a collision-limit estimate on r2SCAN-D4//PBE0-D3(BJ) run on gas-phase reaction ReCp(CO)2(NCMe) → ReCp(CO)2 + MeCN, NCMe: acetonitrile (remark: not checked against measurements) finished: log10 of an upper bound on the high-pressure rate constant in s⁻¹ (200 °C) = -2.8, log10 of an upper bound on the high-pressure rate constant in s⁻¹ (300 °C) = 0.8
a collision-limit estimate on PBE0-D3(BJ) run on gas-phase reaction LaCp2(tBu) → LaCp2 + tBu (remark: not checked against measurements) finished: log10 of an upper bound on the high-pressure rate constant in s⁻¹ (200 °C) = -2.1, log10 of an upper bound on the high-pressure rate constant in s⁻¹ (300 °C) = 1.9, log10 of an upper bound on the high-pressure rate constant in s⁻¹ (400 °C) = 4.8
a collision-limit estimate on CCSD(T)//PBE0-D3(BJ) run on the gas-phase reaction [Ca(NH2)2]2 → 2 Ca(NH2)2 (remark: not checked against measurements) finished: log10 of an upper bound on the high-pressure rate constant in s⁻¹ (200 °C) = -15.6, log10 of an upper bound on the high-pressure rate constant in s⁻¹ (300 °C) = -9.6, log10 of an upper bound on the high-pressure rate constant in s⁻¹ (400 °C) = -5.4
a collision-limit estimate on CCSD(T)//PBE0-D3(BJ) run on gas-phase reaction Cr(CO)5(NH3) → Cr(CO)4(NH3) + CO (remark: not checked against measurements; the program warned about an electronic state) finished: log10 of an upper bound on the high-pressure rate constant in s⁻¹ (200 °C) = 2.4, log10 of an upper bound on the high-pressure rate constant in s⁻¹ (300 °C) = 5.2, log10 of an upper bound on the high-pressure rate constant in s⁻¹ (400 °C) = 7.2
a collision-limit estimate on CCSD(T)//PBE0-D3(BJ) run on gas-phase reaction AlCl2(O2CH) → AlCl2 + O2CH (remark: not checked against measurements; a large T1 diagnostic; the program warned about an electronic state) finished: log10 of an upper bound on the high-pressure rate constant in s⁻¹ (200 °C) = -44.1, log10 of an upper bound on the high-pressure rate constant in s⁻¹ (300 °C) = -33.0, log10 of an upper bound on the high-pressure rate constant in s⁻¹ (400 °C) = -25.2
a collision-limit estimate on r2SCAN-D4//PBE0-D3(BJ) run on gas-phase reaction TiPh(OMe)3 → Ti(OMe)3 + Ph (remark: not checked against measurements) finished: log10 of an upper bound on the high-pressure rate constant in s⁻¹ (200 °C) = -11.2, log10 of an upper bound on the high-pressure rate constant in s⁻¹ (300 °C) = -5.9, log10 of an upper bound on the high-pressure rate constant in s⁻¹ (400 °C) = -2.1